Computed values

Compound  System  Theory  Remark  Result
bare Ru(0001)  reaction CoCp2 → Co(C5H5)* + C5H5* (CoCp2 = bis(cyclopentadienyl)cobalt) at a full inhibitor layer of butanethiol (bound by BuSH → C4H9S* + ½ H2; 5.7 per nm²), 1.57 nm² cell, gas at 10 Pa  transition-state theory on r2SCAN+rVV10  not checked against measurements; from a constrained structure, not a true saddle; the inhibitors move aside, over an unknown barrier; with estimated vibrations  log10 of the prefactor of the reaction from the adsorbed state in s⁻¹ (250 °C) 11.3; log10 of the rate constant of the reaction from the adsorbed state in s⁻¹ (250 °C) -33.3
aminated monoclinic HfO2(001), with 3.8 bridging NH2 and 3.8 bridging OH per nm²  reaction O-H* + HfCl4 → O-HfCl3* + HCl at a full inhibitor layer of butanethiol (bound by BuSH + NH2* → C4H9S* + NH3; 3.8 per nm²), 1.06 nm² cell, gas at 10 Pa  transition-state theory on r2SCAN+rVV10  not checked against measurements; from a constrained structure, not a true saddle; the slab has a lower form; the top is only an upper limit; the top may be a constrained point on the way into the layer; with estimated vibrations  log10 of the prefactor of the reaction from the adsorbed state in s⁻¹ (250 °C) 11.8; log10 of the rate constant of the reaction from the adsorbed state in s⁻¹ (250 °C) 6.8; log10 of the reaction probability per collision (250 °C) -7.4
W (110), bare  reaction Ta(NMe2)5 → Ta(NMe2)4* + NMe2* (Ta(NMe2)5 = pentakis(dimethylamido)tantalum) at a full inhibitor layer of aniline (bound by aniline → C6H6N* + ½ H2; 2.7 per nm²), less one molecule per cell,, surface cell area 1.48 nm², p = 10 Pa  transition-state theory on r2SCAN+rVV10  not checked against measurements; with estimated vibrations  log10 of the prefactor of the reaction from the adsorbed state in s⁻¹ (250 °C) 9.6; log10 of the rate constant of the reaction from the adsorbed state in s⁻¹ (250 °C) -7.8
Cu (111), bare  reaction RuCpEt(CO)2 → Ru(C5H5)(CO)2* + Et* (RuCpEt(CO)2 = dicarbonyl(cyclopentadienyl)(ethyl)ruthenium), surface cell area 0.88 nm², p = 10 Pa  transition-state theory on r2SCAN+rVV10  this method missed its lab check on sticking probabilities; a lower path may exist; the saddle may be that of another motion  log10 of the prefactor of the reaction from the adsorbed state in s⁻¹ (250 °C) 12.9; log10 of the rate constant of the reaction from the adsorbed state in s⁻¹ (250 °C) 4.2; log10 of the reverse rate constant in s⁻¹ (250 °C) -4.4; log10 of the forward rate per site in s⁻¹, ignoring the reverse reaction (250 °C) -1.3